DFT results

DFT-r2SCAN run on SrAgNiZn (R3m), on the lattice of SrIrNiZn finished: mean nearest-neighbor separation = 2.606 Å, mean bond length between the Ag site and its 6 nearest neighbours = 2.487 Å
DFT-r2SCAN run on α-silicon nitride (P31c), +4.5% (11-20) biaxial strain finished: frequency of the lowest Γ-point optical mode (negative values denote imaginary frequencies) = 211.4 cm⁻¹, one-third of the trace of the high-frequency dielectric tensor = 4.142, isotropically averaged refractive index n(λ → ∞) = 2.035; vs observed: unstrained Si3N4 (amorphous): electronic permittivity = 4.2; unstrained Si3N4 (α, P31c): refractive index = 2.1 (single crystal)